DFT results

| Compound | Symmetry | System | Method | Remark | Lowest Γ-point phonon frequency excluding acoustic modes (imaginary reported as negative) [1/cm] |
|---|---|---|---|---|---|
| Ni₃Pt₄Co₃Mn₂ | P2/m | - | MACE-MPA-0 (machine-learned potential) | - | 60.53 |
| Ta6CrMo5 | Immm | - | MACE-MPA-0 (machine-learned potential) | - | 111.0 |
| La2Pd2AlInGa4 | Pmm2 | - | MACE-MPA-0 (machine-learned potential) | - | 48.90 |
| Sc₄CSeS | Imma | - | PET-MAD-S 1.6 (machine-learned potential) | - | 117.8 |
| C₇H₆N₄S | P-1 | - | PET-OMat-S+D3(BJ) (machine-learned potential) | - | 37.23 |
| Ni₃Sc₂ | Cmce | - | SevenNet-0 (machine-learned potential) | - | -70.76 |
| NaVBr6 | F-43m | - | PET-OMat-S (machine-learned potential) | - | -67.88 |
| AlGaAu₂Sr | I-4m2 | - | DFT-PBEsol | - | 61.42 |
| Sc₂N₃ | P-3m1 | - | DFT (LDA) | doubtful: it relaxed to a cell whose proportions differ from the given one's by over 8% | -208.5 |
| Au₃SO₄F | P-43m | - | DFT-PBEsol | - | -56.78 |
| CdSnSSe | Pmmn | - | PET-OMat-S (machine-learned potential) | - | -84.76 |
| SnAu₂MgS₄ | I-42m | - | PET-OMAD-S (machine-learned potential) | - | -33.14 |
| Nb₂Hf₂C₃ | C2/m | - | PET-MAD-S 1.6 (machine-learned potential) | - | 130.1 |
| RePbF₆ | R-3m | - | DFT-PBEsol | - | -53.85 |
| MoP | P63/mmc | +2% biaxial strain in the (0001) plane, other dimensions held | DFT (LDA) | - | 171.4 |
| tetragonal CHN | I4mm | at 0.5 GPa | HSE06+D3 | - | 224.8 |
| Al3S2 | R-3m | - | MACE-MPA-0 (machine-learned potential) | - | 92.90 |
| Ni₄P₂O₉ | Pnma | - | MACE-MPA-0 (machine-learned potential) | - | 50.24 |
| C₁₈H₁₂Br₄ | P-1 | under 4 GPa pressure | r2SCAN+D3(BJ) | - | 47.68 |
| Sc₄AsP₃S₈Se₈ | C2 | - | PET-OMat-S (machine-learned potential) | - | -42.20 |
| GaNbF₃ | Pm-3m | - | PET-MAD-S 1.6 (machine-learned potential) | - | -57.28 |
| Ag₃Au₂Pd₄ | C2/m | - | EAM (force field) | - | 58.54 |
| DyFe3B2 | P6/mmm | - | PET-OMat-S (machine-learned potential) | - | 136.3 |
| Pd₃MnLa₂P₄ | P-4m2 | - | SevenNet-0 (machine-learned potential) | not the ground state | 46.13 |
| PbV₅ | Cmmm | - | DFT-PBEsol | - | 110.3 |
| Mn₃CrTa₄ | P4/mmm | - | PET-OMat-S (machine-learned potential) | - | 62.31 |
| Ti5Al6 | Cmmm | - | MACE-MPA-0 (machine-learned potential) | - | 54.68 |
| C₂H₆Hg₂O₆S₂ | C2/c | under 1.5 GPa pressure | rVV10 | - | 28.28 |
| NiIn2O4 | Imma | - | MACE-MPA-0 (machine-learned potential) | - | 97.06 |
| C₇Br₉N | Fdd2 | - | PET-OMAD-S+D3(BJ) (machine-learned potential) | - | 13.77 |
| Ni₆PdCo₂Fe₃ | Pm | - | PET-OMat-S (machine-learned potential) | - | 102.1 |
| ZrTeSe₄ | C2/m | - | rev-vdW-DF2 | - | 34.34 |